crystal & symmetry & case & method & incompressibility [GPa] \\
\hline
YAuOTe & Cmme & - & SevenNet-l3i5 (machine-learned potential) & 71 \\
LiSb$_3$O$_4$Cl$_2$ & Amm2 & - & r²SCAN & 57 \\
Co$_3$Ni$_2$Cu$_2$ & R3m & - & PET-OMat-S (machine-learned potential) & 177 \\
RuSn$_4$ & P3$_1$21 & - & PET-OMat-S (machine-learned potential) & 73 \\
ordered In$_{0.8}$Ga$_{0.2}$P & I$\bar{4}$ & - & LDA & 75 \\
Hf$_2$Pd$_3$Ag & P4mm & - & PBEsol & 170 \\
Fe3Pt2Ni5 & P3m1 & - & MACE-MPA-0 (machine-learned potential) & 191 \\
TiV$_2$AlC$_2$ & P6$_3$/mmc & - & HSE06 & 212 \\
C$_{10}$H$_8$ & P2$_1$/c & - & rVV10 & 12 \\
WCo$_2$Ni & P4/mmm & - & PET-OMat-S (machine-learned potential) & 248 \\
BaRu$_2$AsP & I4mm & - & HSE12s & 93 \\
Fe$_8$PtNi & P3m1 & - & PET-OMat-S (machine-learned potential) & 157 \\
In$_2$Al$_4$As$_5$Sb & P3m1 & - & SOGGA & 64 \\
USbTe & P4/nmm & - & PBEsol & 74 \\
K$_2$Au & P6/mmm & - & AM05 & 16 \\
Fe$_4$PdAl$_5$ & P4/mmm & - & MACE-MPA-0 (machine-learned potential) & 146 \\
AgAl$_5$ & P4/mmm & - & PET-OMat-S (machine-learned potential) & 78 \\
Mo$_2$RhCu$_5$ & Amm2 & - & PET-OMat-S (machine-learned potential) & 175 \\
GaB2NP2 & P3m1 & on the lattice of GaB2NAs2 & SevenNet-0 (machine-learned potential) & 55 \\
Ga$_2$Sn$_4$BiAs & P1 & - & PET-OMat-S (machine-learned potential) & 37 \\
Sc$_4$AsS$_4$ & I4/m & - & MACE-MPA-0 (machine-learned potential) & 72 \\
GaSiP & R3m & - & r²SCAN & 89 \\
Ni$_2$CuSe$_6$ & C2/m & - & PBEsol & 71 \\
TiIr$_4$Al$_3$ & P4/mmm & - & PET-OMat-S (machine-learned potential) & 225 \\
Co2PdNi9 & P4/mmm & - & SevenNet-0 (machine-learned potential) & 217 \\
Ga$_4$Al$_4$P$_5$As$_3$ & Pmm2 & - & SevenNet-0 (machine-learned potential) & 75 \\
Rh2Au & P-3m1 & - & PBEsol & 241 \\
Cd$_5$Hg$_3$Se$_6$Te$_2$ & R3m & - & Stillinger-Weber (force field) & 49 \\
SrLa$_2$PbO$_6$ & R$\bar{3}$ & - & MACE-MPA-0 (machine-learned potential) & 84 \\
ZnRh$_7$ & Fm$\bar{3}$m & - & HSE12 & 271 \\
CdCN$_2$ & R$\bar{3}$m & - & MACE-MPA-0 (machine-learned potential) & 90 \\
AlZrSc$_5$Sn & Amm2 & - & MACE-MPA-0 (machine-learned potential) & 68 \\